Computed values

With r²SCAN, we obtain for CsLaS$_2$ [R$\bar{3}$m] an elastic shear modulus of 22 GPa and a tensile modulus of 55 GPa. With r2SCAN+U, we obtain for CrLi$_2$O$_3$ [P2$_1$/m] a maximum local magnetic moment of 1.57 μB, a magnetisation μ$_{0M}$ of 0.00 T and a magnetic energy difference ΔE = E$_{other}$ − E$_{FM}$ (lowest-energy other order) of -2 meV per magnetic atom. Calculations on Cs$_3$H$_3$Pd [P4/mmm] with r²SCAN yield a crystal density of 4.17 g/cm^3, an E$_{hull}$ (compound itself excluded from the hull) of 44 meV atom⁻¹ and a cohesive energy per atom of 2.13 eV atom⁻¹. Calculations on Na2CoO3 [Cmcm] with r²SCAN yield a formation energy per atom of -1.40 eV atom⁻¹. With r2SCAN+U, we obtain for Ba$_3$Ni$_3$O$_{12}$Re [Cm] a magnetization M of 0.00 μB/atom. With HSE, we obtain for Pb2HfF8 [Pnma] a mean atomic volume of 14.7 Å3/atom. Calculations on CdLa$_2$O$_6$Zr [P2$_1$/c] with r²SCAN yield a magnetization M of 0.00 μB/atom. With r²SCAN, we obtain for AlCuV [P6$_3$/mmc] a formation energy per atom of -0.21 eV atom⁻¹. Calculations on AsCdClO$_2$ [P2$_1$] with a learned potential, on a structure that the potential relaxed and DFT didn't yield a V$_{MLIP}$ (MLIP-relaxed geometry, not DFT-relaxed) of 16.75 Å3/atom, a formation energy from a machine-learning potential on its own relaxed structure without DFT relaxation of -1.390 eV atom⁻¹ and an energy relative to competing phases from a machine-learning potential, on a geometry optimized with the potential but not with DFT of 0.0 meV atom⁻¹. Calculations on Na2Co3O6 [C2/m] with r²SCAN yield a crystal density of 4.82 g/cm^3, an E$_{hull}$ (compound itself excluded from the hull) of -1 meV atom⁻¹, a cohesive energy per atom of 4.55 eV atom⁻¹ and a DOS at the Fermi level of 0.20 per eV per atom. With r2SCAN+rVV10, we obtain for FO$_2$U [P2$_1$/m] a crystal density of 8.42 g/cm^3, an E$_{hull}$ (compound itself excluded from the hull) of 7 meV atom⁻¹ and a cohesive energy per atom of 6.77 eV atom⁻¹. With GGA-PBE, we obtain for GeOSc$_3$ [Pm$\bar{3}$m] a crystal density of 4.52 g/cm^3, an E$_{hull}$ (compound itself excluded from the hull) of 130 meV atom⁻¹, a cohesive energy per atom of 5.35 eV atom⁻¹ and a DOS at the Fermi level of 0.99 per eV per atom. Calculations on B$_2$F$_7$Na [C2] with r²SCAN yield an elastic shear modulus of 5.6 GPa and a tensile modulus of 13 GPa. With r²SCAN, we obtain for MnO$_4$Ru [Cmmm] a formation energy per atom of -1.59 eV atom⁻¹. Calculations on Cd5Ni2O8 [Immm] with r2SCAN+U yield a theoretical minimum direct band gap of 0.94 eV. With DD-r2SCANH with spin-orbit coupling, we obtain for LaLuO2F2 [P2/c] a theoretical band-gap energy of 7.85 eV.